First-principles data

## monoclinic SbGa3Se4Te2 (space group Cm), -0.8% strain applied along the [100] axis
GGA-PBEsol results
energy relative to the unstrained cell: 0.300 meV/atom
uniaxial stress, positive in tension: -0.378 GPa

## triclinic PtSCl2 (space group P-1), ε_biax = -2.4% in the (100) plane
rev-vdW-DF2 results
energy relative to the unstrained cell: 2.814 meV/atom
mean in-plane stress, positive in tension: -0.758 GPa

## Ruddlesden–Popper Sr4Ti3O10, under +3% shear between [110] and [001]
GGA-PBEsol results
energy relative to the unstrained cell: 3.034 meV/atom
shear stress: 2.589 GPa

## triclinic silver dimolybdate (space group P-1), under biaxial strain of +2% in the (100) plane, other dimensions fixed
r2SCAN+rVV10 results
energy relative to the unstrained cell: 4.852 meV/atom
mean in-plane stress, positive in tension: 2.827 GPa

## orthorhombic ScTaC2 (space group Pmmn), -2% strain applied along the [100] axis
SevenNet-0 (machine-learned potential) results
energy relative to the unstrained cell: 4.530 meV/atom
uniaxial stress, positive in tension: -5.879 GPa

## BaSrNH (space group Cm), +1% biaxial strain in the (010) plane
r²SCAN results
energy relative to the unstrained cell: 0.763 meV/atom
mean in-plane stress, positive in tension: 0.728 GPa

## Ba2SrIn2As4 (space group C2/m), +0.8% biaxial strain in the (001) plane
r²SCAN results
energy relative to the unstrained cell: 0.921 meV/atom
mean in-plane stress, positive in tension: 0.663 GPa

## trigonal Ru2BiO6 (space group P-31m), ε_biax = +2% in the (0001) plane
SevenNet-0 (machine-learned potential) results
energy relative to the unstrained cell: 4.747 meV/atom
mean in-plane stress, positive in tension: 3.088 GPa

## tetragonal ZrNbSi2Bi2 (space group P4mm), -2.4% strain applied along the [001] axis
GGA-PBEsol results
energy relative to the unstrained cell: 5.509 meV/atom
uniaxial stress, positive in tension: -3.571 GPa

## trigonal Cd4HgZnTe6 (space group P3m1), +3% strain applied along the [0001] axis
PET-OMat-S (machine-learned potential) results
energy relative to the unstrained cell: 5.431 meV/atom
uniaxial stress, positive in tension: 1.634 GPa

## tetragonal Sc2GaAlN4 (space group I-4), +3% strain applied along the [110] axis
GGA-PBEsol results
energy relative to the unstrained cell: 3.781 meV/atom
uniaxial stress, positive in tension: 3.074 GPa

## Tl3AsS3 (space group R3m), +0.8% biaxial strain in the (0001) plane
GGA-PBEsol results
energy relative to the unstrained cell: 0.284 meV/atom
mean in-plane stress, positive in tension: 0.242 GPa

## monoclinic Ti2WAl2 (space group C2/m), under biaxial strain of +2.4% in the (001) plane, other dimensions fixed
PET-OMat-S (machine-learned potential) results
energy relative to the unstrained cell: 17.73 meV/atom
mean in-plane stress, positive in tension: 6.919 GPa

## orthorhombic CaAgSb (space group Pnma), ε_biax = +0.5% in the (001) plane
PET-OMAD-S (machine-learned potential) results
energy relative to the unstrained cell: 0.305 meV/atom
mean in-plane stress, positive in tension: 0.398 GPa

## Ga3Al2P2Sb3 (space group I-4m2), +3% shear strain between [110] and [001]
r²SCAN results
energy relative to the unstrained cell: 3.493 meV/atom
shear stress: 1.477 GPa

## tetragonal CoNiP (space group P4/nmm), ε_biax = +3% in the (100) plane
OFR2 results
energy relative to the unstrained cell: 19.25 meV/atom
mean in-plane stress, positive in tension: 9.456 GPa

## X2 phase yttrium orthosilicate, under biaxial strain of +2% in the (001) plane, other dimensions fixed
r²SCAN results
energy relative to the unstrained cell: 8.258 meV/atom
mean in-plane stress, positive in tension: 5.269 GPa

## rhombohedral PoSe2 (space group R-3m), +3% strain applied along the [1-100] axis
rev-vdW-DF2 results
energy relative to the unstrained cell: 4.417 meV/atom
uniaxial stress, positive in tension: 1.639 GPa

## Ni4Cu3Zn (space group I4/mmm), -1.6% biaxial strain in the (100) plane
GGA-PBEsol results
energy relative to the unstrained cell: 7.105 meV/atom
mean in-plane stress, positive in tension: -6.619 GPa

## hexagonal LaLi3Al2 (space group P6/mmm), -0.5% strain applied along the [11-20] axis
SOGGA results
energy relative to the unstrained cell: -0.250 meV/atom
uniaxial stress, positive in tension: 0.727 GPa

## orthorhombic HgZnSeTe (space group Pmn2_1), -1% strain applied along the [100] axis
Stillinger-Weber (force field) results
energy relative to the unstrained cell: 0.415 meV/atom
uniaxial stress, positive in tension: -0.481 GPa

## SC16 gallium arsenide, ε_biax = +2.4% in the (001) plane
bond-order (force field) results
energy relative to the unstrained cell: 8.823 meV/atom
mean in-plane stress, positive in tension: 3.266 GPa

## orthorhombic LuCu2Si (space group Cmcm), ε_biax = -1% in the (100) plane
PET-OMat-S (machine-learned potential) results
energy relative to the unstrained cell: 1.637 meV/atom
mean in-plane stress, positive in tension: -1.686 GPa

## Ba2Ru3O8 (space group C2/m), -3.6% biaxial strain in the (001) plane
MACE-MPA-0 (machine-learned potential) results
energy relative to the unstrained cell: 9.398 meV/atom
mean in-plane stress, positive in tension: -2.602 GPa

## trigonal Zr2TiCN2 (space group P3m1), under +1.2% shear between [0001] and [1-100]
PET-OMAD-S (machine-learned potential) results
energy relative to the unstrained cell: 0.953 meV/atom
shear stress: 2.213 GPa

## orthorhombic CrWN2 (space group Pmm2), ε_biax = -1.6% in the (001) plane
MACE-MPA-0 (machine-learned potential) results
energy relative to the unstrained cell: 10.95 meV/atom
mean in-plane stress, positive in tension: -12.44 GPa

## rhombohedral CaPd4O8 (space group R-3m), ε_biax = -3% in the (0001) plane
LDA results
energy relative to the unstrained cell: 16.49 meV/atom
mean in-plane stress, positive in tension: -6.824 GPa

## γ-Ti3O5 (space group C2/c), +3% shear strain between [010] and [100]
r²SCAN results
energy relative to the unstrained cell: 2.547 meV/atom
shear stress: 2.450 GPa

## BaAl2O4 (space group P6322), +1.2% biaxial strain in the (0001) plane
MACE-MPA-0 (machine-learned potential) results
energy relative to the unstrained cell: 2.480 meV/atom
mean in-plane stress, positive in tension: 2.104 GPa

## tetragonal Al3B2Sb5 (space group I-4m2), ε_biax = -4.5% in the (001) plane
r²SCAN results
remark: doubtful: two programs disagree under PBEsol
energy relative to the unstrained cell: 40.89 meV/atom

## rhombohedral BaBi2HfO6 (space group R3), under +1.5% shear between [0001] and [1-100]
r²SCAN results
energy relative to the unstrained cell: 0.230 meV/atom
shear stress: 0.297 GPa

## triclinic C4H5NO4Se (space group P-1), +1.6% strain applied along the [010] axis
HSE06+D3(BJ) results
remark: doubtful: a label or description may not fit the structure that was computed
energy relative to the unstrained cell: -0.025 meV/atom
uniaxial stress, positive in tension: 0.067 GPa